Simulation summary

We ran PBEsol on AgCd2GaO4(100) (space group I-42m, No. 121) (5.1 Å film) and found that its ionization potential is 6.38 eV.
We ran r²SCAN on Mg2Ga4SnGeN8 (space group Amm2, No. 38) and found that its effective mass of electrons is 0.17 mₑ.
We ran LAK on Ir3Rh3Al2 (space group Pmmm, No. 47) and found that its theoretical energy gap is 0.00 eV.
We ran r²SCAN on a (110) slab of VO2 (about 13 Å thick, with Se for the outermost O) and found that its E_vac − EF is 5.56 eV.
We ran r²SCAN on Hf2NiCu3Ga2(11-20) (space group P3m1, No. 156) (10.3 Å film) and found that its E_vac − EF is 4.66 eV.
When Sc2InN(10-10) (space group P63/mmc, No. 194) (8.4 Å film) is calculated with PBEsol, the surface energy γ is 1.77 J m-2.
When VF3(001) (space group Pnma, No. 62) (7.8 Å film) is calculated with HSE06, the largest local magnetic moment (spin contribution) is 1.703 μ_B.
We ran HSE06 on the (111) surface of Rb2ReCl6 (space group Fm-3m) (11.5 Å film) (remark: not the ground state) and found that its CBM depth below vacuum is 3.51 eV.
We ran PBEsol on the (010) surface of YbBr2 (space group Pnnm) (13.5 Å film) and found that its surface energy γ is 0.28 J m-2.
When Mg3LaY2Ir3 (space group Amm2, No. 38) is calculated with LDA (remark: doubtful: it includes the strain energy of another functional's geometry), the ΔEf is -0.63 eV per atom.
When manganese incorporated on the ruthenium sublattice (Mn_Ru) in B2 TiRu (1 in 16) is calculated with HSE06 (remark: doubtful), the ΔE_sub is 2.53 eV.
We ran LDA on Al (space group P31m) (remark: doubtful) and found that its DOS within ~0.4 eV of EF is 0.456 states/eV per atom.
When iron incorporated on the silicon sublattice (Fe_Si) (site 3 of 3) in moissanite-6H (SiC) (1 in 24) is calculated with HSE06, the theoretical widest band gap in the vicinity of the Fermi level is 2.393 eV and the theoretical energy of the lowest unoccupied state relative to the highest occupied state is 2.393 eV. When undoped SiC (6H, P63mc) is measured, the band gap is 3.02 eV.
We ran PBEsol on neutral oxygen in an interstitial position (O_i) in MnNi14As (space group P4/mmm, No. 123) (32-atom cell, from the pure elements) and found that its E_form is 0.69 eV.
When neutral hydrogen in an interstitial position (H_i) in Ge2Sb4STe7 (space group Cm, No. 8) (42-atom cell) is calculated with HSE06, the theoretical widest band gap in the vicinity of the Fermi level is 0.277 eV and the theoretical energy of the lowest unoccupied state relative to the highest occupied state is 0.000 eV.
We ran r²SCAN on a neutral germanium interstitial (Ge_i) in SrAg2GaGe (space group I4mm, No. 107) (25-atom cell) and found that its largest displacement of a host atom is 2.347 Å.
We ran PBEsol on Ba5Ca(10-10) (space group P-62m, No. 189) (19.1 Å film) and found that its theoretical energy gap is 0.00 eV.
When RhCuSe4(100) (space group P2/m, No. 10) (9.6 Å film) is calculated with r2SCAN+SOC, the E_vac − EF is 5.85 eV.
We ran HSE06 on CoCrP2(001) (space group P21/m, No. 11) (11.6 Å film) and found that its theoretical energy gap is 0.00 eV.
We ran r²SCAN on a (001) slab of Mn2Zn5 (about 10 Å thick ({11-23} on the underlying hexagonal axes), with Cr for the outermost Mn) and found that its DOS within ~0.2 eV of EF is 0.459 states/eV per atom, its spin polarization near the Fermi level is -22.83 % and its largest local magnetic moment (spin contribution) is 4.045 μ_B.
When the (001) surface of TiCoAl (space group Cmcm) (10.0 Å film) is calculated with HSE06 (remark: doubtful: it includes the strain energy of another functional's geometry), the surface energy γ is 2.25 J m-2.
When a neutral barium interstitial (Ba_i) in Na16Ba6N (space group Im-3m, No. 229) (46-atom cell, from the pure elements) is calculated with LDA (remark: doubtful: it includes the strain energy of another functional's geometry), the E_form is 0.27 eV.
When zinc incorporated on the copper sublattice (Zn_Cu) in MgScCu2 (space group P4/mmm, No. 123) (1 in 16) is calculated with r²SCAN, the DOS within ~0.4 eV of EF is 0.487 states/eV per atom.
We ran r²SCAN on the (10-10) surface of CaCu2Al (space group P63/mmc) (7.3 Å film) and found that its E_vac − EF is 3.11 eV.
When V5Mn6Ge (space group Cmmm, No. 65) is calculated with PET-OMat-S (machine-learned potential), the isotropic shear modulus μ (Hill approximation) is 110.8 GPa, the modulus of elasticity (Hill average) is 280.0 GPa, the Hill-averaged Poisson ratio is 0.264, the aggregate compressional wave velocity VP is 6.726 km/s, the isotropic aggregate VS is 3.809 km/s and the Debye temperature from elastic wave velocities is 552.2 K.
We ran HISS on the (110) surface of Ca4YIn5 (space group P4/mmm) (10.7 Å film) and found that its theoretical energy gap is 0.00 eV.
We ran HISS+SOC on SnPtO4(010) (space group Cmmm, No. 65) (13.2 Å film) and found that its theoretical energy gap is 1.42 eV.
When a neutral oxygen vacancy (V_O) in Sr7Bi3O2 (space group I4/mmm, No. 139) (24-atom cell) is calculated with r2SCAN+D4, the DOS within ~0.4 eV of EF is 0.509 states/eV per atom.
When ScTi2Ir9 (space group P4/mmm, No. 123) is calculated with PET-MAD-S 1.6 (machine-learned potential), the ΔEf is -0.75 eV per atom.
We ran vdW-DF-cx on Fe3Ga2(11-20) (space group R-3m, No. 166) (8.1 Å film) and found that its DOS within ~0.2 eV of EF is 0.860 states/eV per atom, its spin polarization near the Fermi level is -44.22 % and its largest local magnetic moment (spin contribution) is 2.484 μ_B.
We ran r²SCAN on a neutral Ir vacancy in Ir2Zn2B (space group P4/mbm) (40-atom cell, from the pure elements) and found that its E_form is 1.62 eV.
We ran r²SCAN on Ca2LaCu4Ga2(110) (space group C2/m, No. 12) (7.8 Å film) and found that its DOS within ~0.2 eV of EF is 0.622 states/eV per atom.